Calculated properties

tetragonal Li$_2$CuAsS$_4$ (I-42m), nickel dopant on a lithium site, 1 of 8 replaced
functional: LDA
net spin moment of the cell: 1 μB
largest spin moment on one atom: 0.579 μB

Th2Fe17H3 (R-3m), Ta substituting for Th, 1 in 4
functional: r²SCAN
density of states within about 0.4 eV of the Fermi level: 0.602 states/eV per atom
spin polarisation near the Fermi level: -39.67 %
net spin moment of the cell: 77.21 μB
largest spin moment on one atom: 2.699 μB

rhombohedral Pd$_4$In$_3$Al (R3), cadmium dopant on an indium site, 1 of 12 replaced
functional: r²SCAN
density of states within about 0.4 eV of the Fermi level: 0.332 states/eV per atom

SrIn$_2$SnO$_6$, (11-20) film, roughly 11 angstroms thick, using the ordered phase's crystallographic axes
functional: PBEsol
calculated smallest direct gap: 1.920 eV

HfTaAg (P4/nmm), Mo substituting for Ta, 1 in 8
functional: TM
density of states within about 0.4 eV of the Fermi level: 0.795 states/eV per atom

orthorhombic Ti$_3$S(110) surface (Cmcm), t$_{film}$ = 9.4 Å
functional: WC
density of states within about 0.2 eV of the Fermi level: 0.851 states/eV per atom

monoclinic BeP$_2$ (beryllium diphosphide) (C2/c), chlorine dopant on a beryllium site (site 2 of 2), 1 of 8 replaced
functional: HSE06
remark: doubtful: it includes the strain energy of another functional's geometry
substitution energy: 3.77 eV

monoclinic Sr$_2$In$_3$Bi$_2$(110) surface (C2/m), t$_{film}$ = 9.5 Å
functional: PBEsol
work function: 3.26 eV

monoclinic Pt$_4$CuSn(100) surface (C2/m), t$_{film}$ = 4.4 Å
functional: HSE03+SOC
work function: 5.07 eV

4H-germanium, substitutional tellurium dopant (site 2 of 2), 1 of 72 replaced
functional: MACE-MPA-0 (machine-learned potential)
substitution energy: 0.86 eV

Sr3Fe2CoO9 (P-3m1), K substituting for Sr (site 2 of 2), 1 in 9
functional: r²SCAN
remark: doubtful: the cells may differ in a second way, such as a distortion that only some of them made, so their differences needn't come from the stated change
lattice constant a: 5.409 Å
lattice constant c: 6.616 Å
mean distance from the doped site to its 12 nearest neighbours: 2.758 Å
change in volume per atom: 1.057 %

triclinic In$_7$SnAs$_5$Sb (P1), short dopant–dopant distance
functional: LDA
remark: doubtful: it includes the strain energy of another functional's geometry
interaction energy of the pair (negative for attraction): -0.066 eV